Calculations on Pt3OsY2Si4 [P-4m2, #115] with HSE06 hybrid DFT yield a lowest zone-center optical phonon frequency (negative if imaginary) of 70.31 cm⁻¹. With MACE-MPA-0 (machine-learned potential), we obtain for Lu4AsSb2Bi [P2/m, #10] a lowest zone-center optical phonon frequency (negative if imaginary) of 44.27 cm⁻¹. With SevenNet-l3i5 (machine-learned potential), we obtain for Rb2GeSe2O8 [R-3m, #166] a lowest zone-center optical phonon frequency (negative if imaginary) of -94.03 cm⁻¹. Calculations on Ag5ZnLa4 [Amm2, #38] with DFT (PBEsol) yield a lowest zone-center optical phonon frequency (negative if imaginary) of 29.90 cm⁻¹. With PET-OMat-S (machine-learned potential), we obtain for NiPtCo2Si4 [Amm2, #38] a lowest zone-center optical phonon frequency (negative if imaginary) of 91.45 cm⁻¹. Calculations on PbBa2TeO6 [C2/m, #12] with SevenNet-0 (machine-learned potential) yield a lowest zone-center optical phonon frequency (negative if imaginary) of 61.68 cm⁻¹. With PET-OMat-S (machine-learned potential), we obtain for HgPd6Pt [P4/mmm, #123] a lowest zone-center optical phonon frequency (negative if imaginary) of 74.94 cm⁻¹. Calculations on AgCoLa2 [R-3m, #166] with PET-OMat-S (machine-learned potential) yield a lowest zone-center optical phonon frequency (negative if imaginary) of 63.91 cm⁻¹. With EAM (force field), we obtain for Pt7Mo6 [R-3m, #166] a lowest zone-center optical phonon frequency (negative if imaginary) of 40.11 cm⁻¹. With r2SCAN+D3(BJ), we obtain for C4H6N2Te2Ge [Pmmn, #59] (under 4 GPa pressure) a lowest zone-center optical phonon frequency (negative if imaginary) of 33.20 cm⁻¹. Calculations on Mg3Cu3Bi4 [P-43m] with PET-OMat-S (machine-learned potential) yield a lowest zone-center optical phonon frequency (negative if imaginary) of -41.63 cm⁻¹. Calculations on BiCu2Sr2Sb [P-4m2, #115] with SevenNet-0 (machine-learned potential) yield a lowest zone-center optical phonon frequency (negative if imaginary) of -33.91 cm⁻¹. With SevenNet-l3i5 (machine-learned potential), we obtain for Cu6PNbS8 [P-4m2, #115] a lowest zone-center optical phonon frequency (negative if imaginary) of 38.87 cm⁻¹. Calculations on NaLaPb2O6 [P4/mmm] with MACE-MPA-0 (machine-learned potential) yield a lowest zone-center optical phonon frequency (negative if imaginary) of -124.0 cm⁻¹. Calculations on BAl4N2P3 [I-4m2, #119] with MACE-MPA-0 (machine-learned potential) yield a lowest zone-center optical phonon frequency (negative if imaginary) of 109.0 cm⁻¹. With BEEF-vdW, we obtain for RhRbS2 [R3m, #160] a lowest zone-center optical phonon frequency (negative if imaginary) of 76.39 cm⁻¹.